Simulation summary

Rh$_{3}$Ga(100) [Pmmn], slab thickness = 4.4 Å by rev-vdW-DF2 (remark: doubtful) => density of states within about 0.2 eV of the Fermi energy 1.147 states/eV per atom
Sc2Ni6Si [P-3m1], (0001) surface, 5.3 Å film by DFT (r2SCAN) => density of states within about 0.2 eV of the Fermi energy 0.704 states/eV per atom
La$_{5}$CS$_{4}$ [I4/m] by hybrid DFT (HSE06) => density of states within about 0.2 eV of the Fermi energy 0.359 states/eV per atom
SrCa2Mg2Ga2 [R-3m], (11-20) surface, 9.7 Å film by r2SCAN+SOC => density of states within about 0.2 eV of the Fermi energy 0.501 states/eV per atom
K$_{2}$MgCoH$_{6}$(11$\bar{2}$0) [P$\bar{3}$m1], slab thickness = 5.7 Å by hybrid DFT (HSE06) => density of states within about 0.2 eV of the Fermi energy 0.327 states/eV per atom
Sc$_{3}$Co$_{2}$Zn [P4/mmm] by DFT (PBEsol) => density of states within about 0.2 eV of the Fermi energy 0.591 states/eV per atom
CaIrIn2 [Cmcm] by DFT (PBEsol) => density of states within about 0.2 eV of the Fermi energy 0.454 states/eV per atom
mitrofanovite Pt3Te4 [R-3m], (11-20) surface, 10.0 Å film by MS-B86bl => density of states within about 0.2 eV of the Fermi energy 0.469 states/eV per atom
Ti3Ge [Cmcm], (010) surface, 9.1 Å film by WC => density of states within about 0.2 eV of the Fermi energy 1.142 states/eV per atom
Co$_{2}$ZnSi, thin film exposing the (110) face, ~11 Å thick, indexed on the ordered crystal's axes by rev-vdW-DF2 => density of states within about 0.2 eV of the Fermi energy 0.734 states/eV per atom
LaNi$_{9}$In$_{2}$(100) [P4/mbm], slab thickness = 8.2 Å by hybrid DFT (HSE06) => density of states within about 0.2 eV of the Fermi energy 0.290 states/eV per atom, spin polarisation near the Fermi level 11.75 %, maximum site-projected spin moment 0.937 μ_B
CoGaGe, thin film exposing the (110) face, ~10 Å thick, indexed on the ordered crystal's axes by DFT (PBEsol) => density of states within about 0.2 eV of the Fermi energy 0.680 states/eV per atom